First-principles data

Within BLYP, neutral interstitial O (O_{i}) in In2Ag [Fm-3m, #225] (supercell size: 24 atoms, chemical potential limit: Ag-rich) (remark: doubtful: it includes the strain energy of another functional's geometry) is found to have a formation energy of -0.5 eV. A neutral Se vacancy in NpOSe [P4/nmm] (24-atom cell, from the pure elements) was studied in DFT-r2SCAN (remark: doubtful: it includes the strain energy of another functional's geometry), where its formation energy equals 0.6 eV. Within DFT-r2SCAN, a neutral missing Se atom (VSe) (site 1 of 3) in Zn6SSe5 [Pmm2, #25] (24 atoms per supercell, pure elements as reference) is found to have a formation energy of 4.0 eV. A neutral missing O atom (VO) (3-fold site) in ordered Rb0.5K0.5IO3 [Pm, #6] (30 atoms per supercell, pure elements as reference) was studied in r2SCAN+D3(BJ)-ATM, where its formation energy equals 1.7 eV.